DFT results

Formula & Case & Method & Remark & Principal ²⁷Al hyperfine value (smallest in size) [MHz] & Principal ²⁷Al hyperfine value (middle in size) [MHz] & Principal ²⁷Al hyperfine value (largest in size) [MHz] \\
\hline
theta-aluminum oxide & N at the O position, charge +2, spin 1/2, on the O site with 3 Al at a mean 1.83 Å, about C1 symmetry, nucleus: Al with 5 O at 1.85 to 2.01 Å and 1 N at 2.08 Å, 2.08 Å from the atom with the most spin & HSE06 & the isotropic part lacks core polarization & -11.5 & -15.1 & -15.5 \\